Computed values

According to PBE0-D3(BJ)/SMD//B3LYP-D4, the aqueous cleavage of the Si-H bond of SiH-H on an edge of a ten-atom cage cut from silicon and capped with H, as on a (100) face (a cluster model of silicon) by F⁻ (microsolvated by 3 extra waters, 1 mol/L etchant, associative route) (remark: this method missed its lab check) has a Gibbs free energy barrier at 25 °C (largest rise from the reactants or any preceding minimum) of 113.4 kJ/mol and a log10 of the pseudo-first-order Eyring rate constant per bond in s⁻¹ at 25 °C and 1 mol/L etchant of -7.1.